First-principles data

optB88-vdW//rev-vdW-DF2 run on SiH4 on O-precovered Mo(110) (10.7 O/nm²), slab cell with a surface area of 1.12 nm² (remark: the same calculation in rev-vdW-DF2 missed its lab check on clean surfaces; an adsorbed state may be short-lived; it may split as it lands; the layer has a lower arrangement that the search missed; it binds differently on the clean surface) finished: change in adsorbate binding energy from the clean surface (positive = weakened, negative = strengthened) = 1.58 eV